Crystal  Functional  F-C bond length within the adsorbate [Å]  C-H bond length within the adsorbate [Å]
CH2F2 adsorbed on Rh(111)  rev-vdW-DF2  1.37  1.10